When Sn-for-Si substitution at the (112)[1-10] symmetric tilt grain boundary in MoSi2 with the C11b structure (substituting for Si on the boundary plane, one solute atom per 0.82 nm²) is calculated with r2SCAN (remark: not checked against measurements; the solute relaxes over 1 Å off that site), the segregation energy from a substitutional site in bulk MoSi2 (negative if bound) is -0.81 eV.
When Mo substituting for Si at the coincidence interface of tetragonal MoSi2(110) with TiN(001) (substituting on the most compressed Si site, one antisite atom per 1.06 nm², matched at 6:12 surface cells, rotated by 1.7°, TiN strained by 2.7% and -3.8%) is calculated with r2SCAN (remark: not checked against measurements; an idealized interface, with no sites tried inside the TiN), the segregation energy from a substitutional site in bulk MoSi2 (negative if bound) is -0.71 eV.